First-principles data

HfGeO4 (space group I41/a), temperature: 300
functional: r2SCAN+rVV10
κ_L along c at room temperature (r2SCAN-BTE): 10.43 W/mK

Ba2Zn5Ga3 (space group Amm2, No. 38)
functional: r²SCAN
elastic shear modulus: 30 GPa
Young modulus: 76 GPa